Calculated properties

LAK on r²SCAN geometries gives an O atom (bonded to 1 In, 1 Ga and 1 Zn; 3.27 Å from the defect) at an O vacancy holding one H (charge +1; as H on metal; the missing O was bonded to 1 In, 1 Ga and 1 Zn; nearest metals Zn at 1.8 Å, In at 2.0 Å, Ga at 2.5 Å, Ga at 3.3 Å and In at 3.7 Å) in amorphous InGaZnO4 (cooled at 3 K/ps) (remark: such values missed their lab check; a learned potential made the glass) a ¹⁷O quadrupole coupling constant (C_Q) of 5.04 MHz.

HSE06 on r²SCAN geometries predicts that an O atom (bonded to 1 In and 2 Ga; 2.70 Å from the defect) at an O vacancy holding one H (charge +1; as H on metal; the missing O was bonded to 2 In and 2 Ga; nearest metals Ga at 1.9 Å, Ga at 2.4 Å, In at 2.4 Å, In at 2.8 Å and In at 3.4 Å) in amorphous 2:3:1 indium-gallium-zinc oxide (remark: such values missed their lab check; a learned potential made the glass) has a ¹⁷O quadrupole coupling constant (C_Q) of 4.94 MHz.

HSE06 on r²SCAN geometries gives an O atom (bonded to 1 In and 2 Ga at 1.82 to 2.20 Å) in amorphous 1:2:1 indium-gallium-zinc oxide (defect-free, quenched sample 7) (remark: such values missed their lab check; a learned potential made the glass) a ¹⁷O quadrupole coupling constant (C_Q) of 5.85 MHz.

r2SCAN meta-GGA gives an O atom (bonded to 1 In and 3 Ga; to 3 Ga without the defect; 2.43 Å from the defect) at interstitial H (charge -1; as H on metal; nearest metals Ga at 1.7 Å, In at 2.1 Å, Ga at 2.5 Å, Ga at 3.1 Å and Ga at 3.4 Å) in amorphous In-Ga-O with In:Ga = 1:2 (remark: such values missed their lab check; a learned potential made the glass; usually not the lowest form at this charge) a ¹⁷O quadrupole coupling constant (C_Q) of 3.06 MHz and a quadrupole asymmetry parameter η of 0.89.

r2SCAN meta-GGA predicts that an O atom (bonded to 1 In and 2 Ga at 1.83 to 2.13 Å) in amorphous 3:2:1 indium-gallium-zinc oxide (defect-free, quenched sample 6) (remark: such values missed their lab check; a learned potential made the glass) has a ¹⁷O quadrupole coupling constant (C_Q) of 5.71 MHz and a quadrupole asymmetry parameter η of 0.07.

r2SCAN meta-GGA predicts that an O atom (bonded to 3 In and 1 Ga; 3.02 Å from the defect) at interstitial H (charge -1; as a hydroxyl; nearest metals Ga at 2.5 Å, In at 2.7 Å, Ga at 2.7 Å, In at 2.9 Å and Ga at 3.1 Å) in amorphous 3:1:1 indium-gallium-zinc oxide (remark: such values missed their lab check; a learned potential made the glass; it may ionize in a larger cell; metals trap two of the electrons, and in HSE06 such forms are almost never as stable as charge +1; includes a lasting rearrangement of the glass) has a ¹⁷O quadrupole coupling constant (C_Q) of 2.61 MHz and a quadrupole asymmetry parameter η of 0.69.

LAK on r²SCAN geometries predicts that an O atom (bonded to 4 In; 3.65 Å from the defect) at an O vacancy (charge 0; the missing O was bonded to 3 In and 1 Ga; nearest metals In at 2.0 Å, In at 2.1 Å, In at 2.1 Å, Ga at 2.3 Å and Ga at 4.0 Å) in amorphous In-Ga-O with In:Ga = 2:1 (remark: such values missed their lab check; a learned potential made the glass; it may ionize in a larger cell) has a ¹⁷O quadrupole coupling constant (C_Q) of -1.76 MHz.

r2SCAN meta-GGA predicts that an O atom (bonded to 1 In, 1 Ga and 1 Zn at 1.84 to 2.12 Å) in amorphous In-Ga-Zn oxide (In:Ga:Zn = 1:3:2) (defect-free, quenched sample 8) (remark: such values missed their lab check; a learned potential made the glass) has a ¹⁷O quadrupole coupling constant (C_Q) of 3.79 MHz and a quadrupole asymmetry parameter η of 0.70.

HSE06 on r²SCAN geometries predicts that an O atom (bonded to 1 In and 2 Zn; to 1 In, 1 Ga and 2 Zn without the defect; 2.60 Å from the defect) at interstitial H (charge +1; as a hydroxyl; nearest metals Zn at 2.3 Å, Ga at 2.5 Å, Zn at 2.5 Å, In at 2.7 Å and Ga at 2.9 Å) in amorphous 2:1:2 indium-gallium-zinc oxide (remark: such values missed their lab check; a learned potential made the glass) has a ¹⁷O quadrupole coupling constant (C_Q) of -2.90 MHz.

HSE06 on r²SCAN geometries predicts that an O atom (neighbours Ga at 1.81 Å (which has 3 O), Zn at 1.97 Å (4 O), In at 2.09 Å (6 O); 1.98 Å from the defect) at an O vacancy holding one H (charge -1; as H on metal; the missing O was bonded to 1 In, 1 Ga and 1 Zn; nearest metals Zn at 1.5 Å, In at 2.1 Å, Ga at 2.5 Å, Zn at 3.3 Å and Zn at 3.4 Å) in amorphous 5:1:3 indium-gallium-zinc oxide (remark: such values missed their lab check; a learned potential made the glass; it may ionize in a larger cell; metals trap two of the electrons, and in HSE06 such forms are almost never as stable as charge +1) has a ¹⁷O quadrupole coupling constant (C_Q) of 4.22 MHz and a quadrupole asymmetry parameter η of 0.46.

r2SCAN meta-GGA gives an O atom (bonded to 2 In and 1 Ga at 1.83 to 2.13 Å) in amorphous 2:1:3 indium-gallium-zinc oxide (defect-free, quenched sample 3) (remark: such values missed their lab check; a learned potential made the glass) a ¹⁷O quadrupole coupling constant (C_Q) of 5.53 MHz and a quadrupole asymmetry parameter η of 0.42.

HSE06 on r²SCAN geometries gives an O atom (bonded to 2 In and 1 Ga at 1.86 to 2.12 Å) in amorphous In-Ga-O with In:Ga = 1:1 (defect-free, quenched sample 8) (remark: such values missed their lab check; a learned potential made the glass) a ¹⁷O quadrupole coupling constant (C_Q) of 3.85 MHz.

LAK on r²SCAN geometries predicts that an O atom (bonded to 3 Ga; 3.16 Å from the defect) at an O vacancy (charge 0; the missing O was bonded to 3 Ga; nearest metals Ga at 1.7 Å, Ga at 2.2 Å, Ga at 2.2 Å, Ga at 3.4 Å and Ga at 3.5 Å) in amorphous In-Ga-O with In:Ga = 1:5 (remark: such values missed their lab check; a learned potential made the glass; includes a lasting rearrangement of the glass) has a ¹⁷O quadrupole coupling constant (C_Q) of 5.15 MHz.

LAK on r²SCAN geometries gives an O atom (bonded to 2 In, 1 Ga and 1 Zn; 3.61 Å from the defect) at interstitial H (charge -1; as H on metal; nearest metals Ga at 1.6 Å, In at 2.9 Å, In at 3.1 Å, Zn at 3.2 Å and In at 3.3 Å) in amorphous In-Ga-Zn oxide (In:Ga:Zn = 10:1:1) (remark: such values missed their lab check; a learned potential made the glass; the structure isn't a minimum in HSE06; usually not the lowest form at this charge) a ¹⁷O quadrupole coupling constant (C_Q) of 1.27 MHz.

HSE06 on r²SCAN geometries gives an O atom (bonded to 4 Zn at 1.92 to 1.99 Å) in amorphous Ga-Zn-O with Ga:Zn = 1:2 (defect-free, quenched sample 7) (remark: such values missed their lab check; a learned potential made the glass) a ¹⁷O quadrupole coupling constant (C_Q) of 1.70 MHz.

r2SCAN meta-GGA predicts that an O atom (bonded to 1 In, 1 Ga and 1 Zn; 3.41 Å from the defect) at interstitial H (charge -1; as a hydroxyl; nearest metals Zn at 2.4 Å, Ga at 2.5 Å, In at 2.6 Å, Zn at 2.7 Å and Zn at 2.7 Å) in amorphous 1:4:1 indium-gallium-zinc oxide (remark: such values missed their lab check; a learned potential made the glass; it may ionize in a larger cell; metals trap two of the electrons, and in HSE06 such forms are almost never as stable as charge +1) has a ¹⁷O quadrupole coupling constant (C_Q) of 4.77 MHz and a quadrupole asymmetry parameter η of 0.43.

LAK on r²SCAN geometries predicts that an O atom (bonded to 2 Ga and 2 Zn; 3.61 Å from the defect) at an O vacancy (charge +2; the missing O was bonded to 3 Ga; nearest metals Ga at 2.0 Å, Ga at 2.2 Å, Ga at 2.2 Å, Ga at 3.1 Å and Ga at 3.6 Å) in amorphous Ga-Zn-O with Ga:Zn = 5:1 (remark: such values missed their lab check; a learned potential made the glass) has a ¹⁷O quadrupole coupling constant (C_Q) of -2.54 MHz.

r2SCAN meta-GGA gives an O atom (bonded to 3 Ga at 1.77 to 1.95 Å) in Ga₂O₃ (amorphous) (defect-free, quenched sample 8) (remark: such values missed their lab check; a learned potential made the glass) a ¹⁷O quadrupole coupling constant (C_Q) of 5.44 MHz and a quadrupole asymmetry parameter η of 0.60.

r2SCAN meta-GGA predicts that an O atom (bonded to 1 Ga and 2 Zn at 1.79 to 1.95 Å) in amorphous Ga-Zn-O with Ga:Zn = 1:1 (defect-free, quenched sample 3) (remark: such values missed their lab check; a learned potential made the glass) has a ¹⁷O quadrupole coupling constant (C_Q) of 4.17 MHz and a quadrupole asymmetry parameter η of 0.56.

LAK on r²SCAN geometries predicts that an O atom (bonded to 3 In; 2.85 Å from the defect) at interstitial H (charge -1; as H on metal; nearest metals In at 1.9 Å, In at 2.0 Å, Zn at 2.7 Å, In at 2.9 Å and In at 3.5 Å) in amorphous In-Zn oxide (In:Zn = 5:1) (remark: such values missed their lab check; a learned potential made the glass; usually not the lowest form at this charge; includes a lasting rearrangement of the glass) has a ¹⁷O quadrupole coupling constant (C_Q) of 4.11 MHz.

HSE06 on r²SCAN geometries predicts that an O atom (bonded to 3 Ga at 1.85 to 1.95 Å) in amorphous Ga-Zn oxide (Ga:Zn = 2:1) (defect-free, quenched sample 7) (remark: such values missed their lab check; a learned potential made the glass) has a ¹⁷O quadrupole coupling constant (C_Q) of 5.55 MHz.

HSE06 on r²SCAN geometries predicts that an O atom (bonded to 1 Ga and 2 Zn; 3.18 Å from the defect) at an O vacancy (charge 0; the missing O was bonded to 2 Ga and 1 Zn; nearest metals Zn at 1.5 Å, Ga at 1.8 Å, Ga at 2.1 Å, Zn at 3.1 Å and Zn at 3.3 Å) in amorphous 1:1:2 indium-gallium-zinc oxide (remark: such values missed their lab check; a learned potential made the glass; includes a lasting rearrangement of the glass) has a ¹⁷O quadrupole coupling constant (C_Q) of 4.94 MHz.

LAK on r²SCAN geometries predicts that an O atom (neighbours Zn at 1.91 Å (which has 4 O), Zn at 1.93 Å (4 O), In at 2.11 Å (4 O); 2.7 Å from the defect) at interstitial H (charge -1; as H on metal; nearest metals Zn at 1.7 Å, In at 1.9 Å, Zn at 2.2 Å, Zn at 3.3 Å and In at 3.5 Å) in amorphous 5:1:6 indium-gallium-zinc oxide (remark: such values missed their lab check; a learned potential made the glass; usually not the lowest form at this charge) has a ¹⁷O quadrupole coupling constant (C_Q) of 4.10 MHz and a quadrupole asymmetry parameter η of 0.33.

HSE06 on r²SCAN geometries predicts that an O atom (bonded to 3 In; 3.87 Å from the defect) at interstitial H (charge -1; as a hydroxyl; nearest metals In at 2.6 Å, In at 2.7 Å, In at 2.7 Å, In at 2.9 Å and In at 2.9 Å) in In₂O₃ (amorphous) (remark: such values missed their lab check; a learned potential made the glass; metals trap two of the electrons, and in HSE06 such forms are almost never as stable as charge +1; includes a lasting rearrangement of the glass) has a ¹⁷O quadrupole coupling constant (C_Q) of 5.11 MHz.